r2SCAN+rVV10 run on Al-doped tetragonal (P42/nmc) HfO2 with Al on 18.8% of cation sites and compensating vacancies on 4.69% of O sites, zero external stress, random alloy modelled by one Hf26Al6O61 SQS (remark: the tetragonal cell is distorted, and is tetragonal only on average) finished: Q_Bader(Al), mean = 2.59 e, Q_Bader(Hf), mean = 2.72 e, Q_Bader(O), mean = -1.42 e
r2SCAN+rVV10 run on wurtzite Al0.75Sc0.25N with B on 8.33% of the cation sites, (0001) film at 0% biaxial strain, one quasi-random Al32Sc12B4N48 cell finished: Q_Bader(Al), mean = 2.49 e, Q_Bader(B), mean = 2.25 e, Q_Bader(Sc), mean = 1.88 e, Q_Bader(N), mean = -2.32 e
r2SCAN+rVV10 run on AlN in the NaCl (B1) structure containing 4.17% strontium and 4.17% tin on the metal sites, zero external stress, random alloy modelled by one Al44Sr2Sn2N48 SQS finished: Q_Bader(Al), mean = 2.53 e, Q_Bader(Sn), mean = 2.26 e, Q_Bader(Sr), mean = 1.35 e, Q_Bader(N), mean = -2.47 e
r2SCAN+rVV10 run on AlN in the NaCl (B1) structure containing 25% zinc and 12.5% tantalum on the metal sites, zero external stress, random alloy modelled by one Al30Zn12Ta6N48 SQS finished: Q_Bader(Al), mean = 2.53 e, Q_Bader(Ta), mean = 2.64 e, Q_Bader(Zn), mean = 1.19 e, Q_Bader(N), mean = -2.21 e